First-principles data

clean h-La2O3(0001), reaction La* + 3 HCl(g) + PMe3(g) → La vacancy holding 3 H + LaCl3(PMe3)(g) at a top La atom (originally bonded to 6 O), surface area of 1.20 nm² per cell by r2SCAN+rVV10 (remark: not checked against measurements) → overall reaction energy per removed atom -2.29 eV
silicon (100)-(2×1) with a single iodine on each dimer atom, etch step (*Si)2(*SiI)SiI + Cl(g) → (*Si)2SiICl + *SiI• (Cl• breaking the Si-Si dimer bond), surface area of 1.18 nm² per cell by HSE06-D3(BJ)//r2SCAN+rVV10 with a ωB97M-V cluster correction (remark: not checked against measurements; includes the strain of a crowded layer; without the halogen atom's spin-orbit coupling) → reactant adsorption energy before reaction (negative means binding) -0.60 eV